Computed values

[transition-state theory on r2SCAN+rVV10] one adsorbed Cu atom at an A-type step (square microfacet) of Cu(111) with an alternating Cu–In step edge (remark: this method missed its lab check on barriers; the adatom is metastable, as it's lower once it enters or rearranges the surface; the added element's arrangement is assumed; only a scale, as the barrier is under 3 kT): terrace diffusion hop rate per path at 25 °C = 1.8e+11 s⁻¹, terrace diffusion hop rate per path at 100 °C = 3e+11 s⁻¹, terrace diffusion hop rate per path at 250 °C = 5.1e+11 s⁻¹, terrace diffusion hop rate per path at 400 °C = 6.9e+11 s⁻¹
[transition-state theory on r2SCAN+rVV10 with RPBE's prefactor] isolated Ru adatom at the A-type step (square microfacet) of Co(0001) (remark: this method missed its lab check on barriers; only a scale, as the barrier is under 3 kT): terrace diffusion hop rate per path at 25 °C = 5.4e+11 s⁻¹, terrace diffusion hop rate per path at 100 °C = 6.9e+11 s⁻¹, terrace diffusion hop rate per path at 250 °C = 9.3e+11 s⁻¹, terrace diffusion hop rate per path at 400 °C = 1.1e+12 s⁻¹
[transition-state theory on RPBE] a single Ni adatom at a B step (with a triangular microfacet) of Ni(111) (remark: the same calculation in r2SCAN+rVV10 missed its lab check on barriers; only a scale, as the barrier is under 3 kT): terrace diffusion hop rate per path at 250 °C = 2.2e+11 s⁻¹, terrace diffusion hop rate per path at 400 °C = 3.7e+11 s⁻¹
[transition-state theory on r2SCAN+rVV10 with PBEsol's prefactor] a single Al adatom at an A step (with a square microfacet) of Ru(0001) (remark: this method missed its lab check on barriers; the slab's magnetism may be an artefact): terrace diffusion hop rate per path at 25 °C = 1.1e+09 s⁻¹, terrace diffusion hop rate per path at 100 °C = 5.8e+09 s⁻¹, terrace diffusion hop rate per path at 250 °C = 3.7e+10 s⁻¹, terrace diffusion hop rate per path at 400 °C = 1e+11 s⁻¹
[transition-state theory on RPBE with PBEsol's prefactor] a single Ir adatom at an A step (with a square microfacet), with Ni in every second site of its edge, of Ir(111) (remark: the same calculation in r2SCAN+rVV10 missed its lab check on barriers; the adatom is metastable, as it's lower once it enters or rearranges the surface; the added element's arrangement is assumed): terrace diffusion hop rate per path at 25 °C = 6000 s⁻¹, terrace diffusion hop rate per path at 100 °C = 340000 s⁻¹, terrace diffusion hop rate per path at 250 °C = 3.4e+07 s⁻¹, terrace diffusion hop rate per path at 400 °C = 4.3e+08 s⁻¹
[transition-state theory on PBEsol with r2SCAN+rVV10's prefactor] single Au adatom at a B-type step on Au(111) (remark: the same calculation in r2SCAN+rVV10 missed its lab check on barriers; only a scale, as the barrier is under 3 kT): terrace diffusion hop rate per path at 250 °C = 9.6e+10 s⁻¹, terrace diffusion hop rate per path at 400 °C = 1.7e+11 s⁻¹
[transition-state theory on PBEsol] a single Rh adatom at an A step (with a square microfacet), with Co in every second site of its edge, of Rh(111) (remark: the same calculation in r2SCAN+rVV10 missed its lab check on barriers; the added element's arrangement is assumed): terrace diffusion hop rate per path at 25 °C = 5.3e+08 s⁻¹, terrace diffusion hop rate per path at 100 °C = 2.8e+09 s⁻¹, terrace diffusion hop rate per path at 250 °C = 2e+10 s⁻¹, terrace diffusion hop rate per path at 400 °C = 5.7e+10 s⁻¹
[transition-state theory on PBEsol with r2SCAN+rVV10's prefactor] one adsorbed Al atom at an A-type step (square microfacet) of Al(111) with an alternating Al–Ge step edge (remark: the same calculation in r2SCAN+rVV10 missed its lab check on barriers; the adatom is metastable, as it's lower once it enters or rearranges the surface; the added element's arrangement is assumed; only a scale, as the barrier is under 3 kT): terrace diffusion hop rate per path at 25 °C = 5.3e+11 s⁻¹, terrace diffusion hop rate per path at 100 °C = 7.4e+11 s⁻¹, terrace diffusion hop rate per path at 250 °C = 1.1e+12 s⁻¹, terrace diffusion hop rate per path at 400 °C = 1.4e+12 s⁻¹
[transition-state theory on PBEsol] Pd/Pd(111), single adatom at an A-type step (remark: the same calculation in r2SCAN+rVV10 missed its lab check on barriers): terrace diffusion hop rate per path at 25 °C = 1.2e+10 s⁻¹, terrace diffusion hop rate per path at 100 °C = 3.4e+10 s⁻¹
[transition-state theory on RPBE with r2SCAN+rVV10's prefactor] a single Ni adatom at a close-packed step of Mo(110) (remark: the same calculation in r2SCAN+rVV10 missed its lab check on barriers): terrace diffusion hop rate per path at 25 °C = 210000 s⁻¹, terrace diffusion hop rate per path at 100 °C = 4.9e+06 s⁻¹, terrace diffusion hop rate per path at 250 °C = 1.8e+08 s⁻¹, terrace diffusion hop rate per path at 400 °C = 1.3e+09 s⁻¹
[transition-state theory on RPBE with r2SCAN+rVV10's prefactor] Ag adatom at a close-packed W(110) step (remark: the same calculation in r2SCAN+rVV10 missed its lab check on barriers): terrace diffusion hop rate per path at 25 °C = 2.9e+09 s⁻¹, terrace diffusion hop rate per path at 100 °C = 9.3e+09 s⁻¹, terrace diffusion hop rate per path at 250 °C = 3.5e+10 s⁻¹
[transition-state theory on r2SCAN+rVV10 with PBEsol's prefactor] one Co adatom at the triangular-microfaceted B step of the Pt(111) surface (remark: this method missed its lab check on barriers; the slab's magnetism may be an artefact): terrace diffusion hop rate per path at 25 °C = 9.7e+08 s⁻¹, terrace diffusion hop rate per path at 100 °C = 4.9e+09 s⁻¹, terrace diffusion hop rate per path at 250 °C = 3.1e+10 s⁻¹, terrace diffusion hop rate per path at 400 °C = 8.8e+10 s⁻¹